First-principles data

compound & space group & system & functional & remark & result \\
\hline
tetragonal hafnium disilicide & I4/mmm & - & DFT-LDA & - & density of states within about 0.2 eV of the Fermi energy 0.705 states/eV per atom; ⟨v_F⟩ 5.213 10⁵ m/s \\
tetragonal titanium monoaluminide & P4/mmm & in the MnAl lattice & DFT (PBE) & - & density of states within about 0.2 eV of the Fermi energy 0.804 states/eV per atom; ⟨v_F⟩ 3.990 10⁵ m/s; direction-averaged ω_p 5.431 eV; intraband plasma frequency ω_p (E ∥ ab) 5.693 eV; Drude plasma frequency for light polarized along c 4.863 eV; directionally averaged resistivity–mean free path product 7.520 10⁻¹⁶ Ω m² \\
monoclinic Ti2ZrMoC4 & C2/m & -1.5% biaxial (001) strain at constant perpendicular cell length & r2SCAN meta-GGA & - & density of states within about 0.2 eV of the Fermi energy 0.319 states/eV per atom; strain energy 10.96 meV atom⁻¹; ⟨σ_∥⟩ (tension positive) -10.98 GPa \\
orthorhombic TiPdAlAs & Pmn21 & uniaxial strain ε = +1.6% along [010] & r2SCAN meta-GGA & - & density of states within about 0.2 eV of the Fermi energy 0.555 states/eV per atom \\
Pd4SiGe3 & Pm & - & DFT (PBE) & - & density of states within about 0.2 eV of the Fermi energy 0.300 states/eV per atom \\
tetragonal RhCd2 & P4/mmm & under biaxial strain of +1.6% in the (001) plane & DFT (PBE) & - & density of states within about 0.2 eV of the Fermi energy 0.391 states/eV per atom; ⟨v_F⟩ 7.009 10⁵ m/s \\
tetragonal PbCdS2 & P4/mmm & - & DFT (PBE) & - & density of states within about 0.2 eV of the Fermi energy 0.137 states/eV per atom \\
TaMo2CrN4 & P3m1 & at 6 GPa & DFT (PBEsol) & doubtful & density of states within about 0.2 eV of the Fermi energy 0.387 states/eV per atom \\
trigonal SnGe5 & P3m1 & - & DFT-LDA & - & density of states within about 0.2 eV of the Fermi energy 0.080 states/eV per atom \\
Hg2H & P-3m1 & - & r2SCAN meta-GGA & - & density of states within about 0.2 eV of the Fermi energy 0.213 states/eV per atom; ⟨v_F⟩ 10.90 10⁵ m/s \\
tetragonal TiTaRuAl & P4mm & - & DFT-LDA & - & density of states within about 0.2 eV of the Fermi energy 1.093 states/eV per atom; ⟨v_F⟩ 2.573 10⁵ m/s \\
Au5Zn & R32 & - & DFT (PBEsol) & - & density of states within about 0.2 eV of the Fermi energy 0.284 states/eV per atom \\